{"compound": "NbTe", "space_group": "P-6m2, no. 187", "method": "r2SCAN+rVV10", "E_form [eV per atom]": -0.24}
{"compound": "scheelite-type NaTcO₄", "method": "DD-r2SCANH with spin-orbit coupling", "calculated bandgap [eV]": 5.64}
{"compound": "KInC₂O₆", "space_group": "C2/c, no. 15", "method": "HSE06", "calculated minimum direct band gap [eV]": 1.09, "density [g/cm3]": 2.68}
{"compound": "CaIn7Sn", "space_group": "P3m1", "method": "r2SCAN", "volume-normalized absorption cross-section of a small spherical particle in water, averaged over λ = 700–1350 nm [μm² per μm³]": 1.5, "volume-normalized absorption cross-section of a small spherical particle in water, averaged over λ = 400–700 nm [μm² per μm³]": 6.5}
{"compound": "NaB3O5", "space_group": "I-42d", "experimental value": "Na2B6O10 (phase not stated): formation enthalpy = -4580.6 kJ/mol", "method": "r2SCAN+rVV10", "E_form [eV per atom]": -2.55}
{"compound": "AlSiP3", "space_group": "Pnma", "method": "r2SCAN", "DOS effective mass of electrons mde [mₑ]": 0.50, "lightest principal electron mass [mₑ]": 0.22, "maximum directional electron effective mass [mₑ]": 0.41, "interband spacing to the next-higher band at the electron band edge [eV]": 0.00, "hole density-of-states effective mass [mₑ]": 1.05, "effective hole mass mh* along the direction of smallest mass [mₑ]": 0.32}
{"compound": "CaRhSi₃", "space_group": "I4mm, no. 107", "method": "r2SCAN", "E_form [eV per atom]": -0.64}
{"compound": "RbSm₂CuSe₄", "space_group": "Cmcm, no. 63", "method": "HSE06", "remark": "4f levels left out", "calculated bandgap [eV]": 1.65}
{"compound": "YAgS₂", "space_group": "Fd-3m, no. 227", "method": "r2SCAN", "net spin moment [μ_B/atom]": 0.00}
{"compound": "IrSbS", "space_group": "Pca21", "method": "r2SCAN", "mean linear thermal expansion coefficient at 300 K within the full quasi-harmonic approximation (r2SCAN) [ppm/°C]": 6.7, "fraction of the positive contribution to thermal expansion canceled by modes with negative Grüneisen parameters at 300 K (r2SCAN) [%]": 0.0}
{"compound": "HfTiO₄", "space_group": "P2/c, no. 13", "method": "r2SCAN", "electronic dielectric constant": 5.39, "wavenumber of the lowest optical phonon at the Γ point [cm-1]": 97, "highest phonon frequency at Γ with the non-analytical term correction [cm-1]": 817, "average polar-mode frequency ⟨ω⟩ [cm-1]": 149}
{"compound": "CsTaB2O6", "space_group": "Cm", "method": "r2SCAN", "electronic dielectric constant": 3.23, "wavenumber of the lowest optical phonon at the Γ point [cm-1]": 53, "highest phonon frequency at Γ with the non-analytical term correction [cm-1]": 1502, "average polar-mode frequency ⟨ω⟩ [cm-1]": 105}
{"compound": "CaNi₃Zn₂", "space_group": "P6/mmm, no. 191", "method": "r2SCAN", "average volume per atom [Å³ per atom]": 14.5}
{"compound": "Na₂ZnSiSe₄", "space_group": "Pc, no. 7", "method": "r2SCAN+rVV10", "net spin moment [μ_B/atom]": 0.00}
{"compound": "La3Ga", "space_group": "Cmcm", "method": "PBE", "density [g/cm3]": 6.23, "energy relative to competing phases [meV/atom]": 43, "E_coh per atom [eV per atom]": 4.10, "Fermi-level density of states [per eV per atom]": 1.62}
{"compound": "Rb₃Lu(PO₄)₂", "space_group": "P-3, no. 147", "method": "r2SCAN, of the electrons alone, at long wavelengths", "real part of the refractive index": 1.636, "birefringence": 0.039}
{"compound": "BaTi₂SnO₆", "space_group": "R3m, no. 160", "method": "r2SCAN with independent particles and HSE06's gap, at 589 nm", "birefringence Δn at 589 nm for a photon energy below the direct gap": 0.210, "sub-direct-gap refractive index n(589 nm)": 2.51}
{"compound": "scheelite-type BaWO₄", "space_group": "I4₁/a, no. 88", "method": "HSE06", "calculated minimum direct band gap [eV]": 6.39}
{"compound": "Li12Cu5Cl9", "space_group": "Amm2", "method": "rev-vdW-DF2", "E_form [eV per atom]": -1.35}
{"compound": "Pb2Cl3F", "space_group": "P-4m2", "method": "r2SCAN", "average volume per atom [Å³ per atom]": 23.4}
{"compound": "Li₂InSb", "space_group": "Fm-3m, no. 225", "method": "HSE06", "density [g/cm3]": 4.92}
{"compound": "layered antiperovskite Li7O2Br3", "space_group": "I4/mmm", "method": "r2SCAN+rVV10", "E_form [eV per atom]": -1.85}
{"compound": "Zr₇TiO₁₆", "space_group": "P1, no. 1", "method": "r2SCAN", "density [g/cm3]": 5.74, "E_coh per atom [eV per atom]": 7.41}
{"compound": "LaBiO₂Se", "space_group": "I4mm, no. 107", "method": "r2SCAN", "r2SCAN electronic dielectric constant": 7.63}